Simulation summary

Compound  System  Functional  Remark  Adsorption energy difference from the bare surface (positive if weaker) [eV]
B-precovered Mo(110) (23.2 B per nm²) with adsorbed MoO2F2  1.12 nm² cell  optB88-vdW//rev-vdW-DF2  the same calculation in rev-vdW-DF2 missed its lab check on clean surfaces; it may split as it lands; it binds differently on the clean surface  3.60